Simulation summary

- TlFrCl3 (No. 148), Ba dopant on a Fr site, 1 out of 6: PBEsol (remark: doubtful: the moment doesn't fit the electron count, so bands are partly filled on this k-mesh) net magnetic moment of the simulation cell (spin only) 0.556 Bohr magnetons, highest spin magnetic moment among all atomic sites 0.134 Bohr magnetons
- Sn2Ru (No. 140), Au dopant on a Ru site, 1 out of 8: r2SCAN substitution energy -0.01 eV
- HfTi2VO8 (Cm), S substituting for O (site 2 of 8), 1 in 32: r²SCANh calculated energy gap between occupied and unoccupied states 2.086 eV, net magnetic moment of the simulation cell (spin only) 4 Bohr magnetons, highest spin magnetic moment among all atomic sites 0.820 Bohr magnetons
- HfInAgS4 (No. 74), Cd dopant on an In site, 1 out of 4: LDA (remark: doubtful: it includes the strain energy of another functional's geometry) substitution energy 1.01 eV
- ZrGe (Pnma), Sb substituting for Ge, 1 in 16: r2SCAN lattice constant a 7.126 Å, b-axis lattice constant 3.944 Å, c lattice constant 5.433 Å, average distance from the dopant site to its 9 nearest neighbors 2.886 Å, per-atom volume change ΔV/V_0 1.499 %
- thortveitite-type Ca2As2O7 (C2/m), (110) surface, 5.5 Å film: r2SCAN (remark: doubtful: the cells may differ in a second way, such as a distortion that only some of them made, so their differences needn't come from the stated change) ionization potential 7.04 eV
- orthorhombic beryllium silicon nitride(1 0 0) surface (No. 33), 7.5 Å slab: BEEF-vdW electron affinity (EA) 3.47 eV
- Ti5Ru4Ga (P4/mmm), Al substituting for Ga, 1 in 4: PBEsol+DMFT max. long-lived d moment (PM state) 0.133 Bohr magnetons, max. instantaneous d moment 1.612 Bohr magnetons